DFT results

Compound	System	Theory	Remark	Result
Zn$_{2}$SnO$_{4}$ (P$_{4122}$) with Ta replacing 6.25% of the Zn atoms, i.e. 1.5×10²¹ Ta atoms per cm³	uncharged dopants in a regular array, each next to 6 oxygen atoms, r2SCAN lattice as before doping, point symmetry 1 at the dopant, SOC ignored	TASK on r2SCAN geometries	not checked against measurements; its carriers are neither clearly free nor bound	calculated first moment of the lowest majority-spin in-gap impurity band above the VBM 0.12 eV; calculated onset of the lowest majority-spin impurity band in the gap relative to E$_{VBM}$ 0.02 eV; calculated top of the lowest impurity band in the majority-spin channel in the band gap, measured from the valence band maximum 0.23 eV; electron filling of the lowest-lying majority-spin impurity band within the bandgap 100 %; share on Ta of the lowest majority-spin impurity band in the gap 1 %; weight on atoms neighboring Ta of the lowest majority-spin impurity band in the band gap 7 %
AlSb (space group F-43m) doped with 5.4×10²⁰ cm⁻³ O occupying 3.12% of the Sb sublattice	periodic charge-neutral dopants, lattice of the undoped crystal from vdW-corrected r2SCAN (rVV10), site point group 3m, no spin-orbit coupling	LAK on r2SCAN geometries	not checked against measurements	calculated first moment of the lowest majority-spin in-gap impurity band above the VBM 0.34 eV; calculated onset of the lowest majority-spin impurity band in the gap relative to E$_{VBM}$ 0.16 eV; calculated top of the lowest impurity band in the majority-spin channel in the band gap, measured from the valence band maximum 0.39 eV; electron filling of the lowest-lying majority-spin impurity band within the bandgap 100 %; share on O of the lowest majority-spin impurity band in the gap 6 %; weight on atoms neighboring O of the lowest majority-spin impurity band in the band gap 27 %